crystal  theory  remark  result
Rh2Si/Si(001) contact, with interfacial Be  r2SCAN  -  interfacial energy 0.30 J/m^2
hexagonal Hf3Al3C5(0001)/orthorhombic PbO(100)  r²SCAN+rVV10  -  shortest interfacial contact distance 2.95 angstrom; interface dipole 1.32 eV
CaAg on 3C-SiC(110)  r²SCAN with HSE06 band edges  this method failed its lab check  Φ_Bn 0.96 eV; Φ_Bp 1.26 eV
In(101) on MgTiO3(10−14) (ilmenite structure)  r²SCAN+rVV10  this method failed a lab check: a work of adhesion's change between two substrates  interfacial cleavage energy 0.49 J/m^2; work of adhesion W_ad (at most 2γ_metal) 0.49 J/m^2; θ_c 93 °
Cu(111) on LiGaO2(100) (β-NaFeO2 structure)  r²SCAN+rVV10  -  interface spacing 2.04 angstrom
monoclinic Y2SiO5(11-1) grown on rhombohedral CaMgC2O6(10-14)  r²SCAN+rVV10 with HSE06 band edges  -  hole barrier from the film into the substrate 0.76 eV; electron barrier from the substrate into the film 0.13 eV
a-Ta0.9Al0.1O2.06N0.23 gate dielectric on GaN  r2SCAN  a learned potential made the glass  gate insulator density ρ_ins 6.798 g/cm^3; insulator ε_∞ 4.043
P43212 ZnP2(001) on P-3m1 Nd2O2Se(0001)  r²SCAN+rVV10  -  work of separation (WoS) 0.74 J/m^2; shortest interfacial contact distance 1.98 angstrom; interface dipole 0.99 eV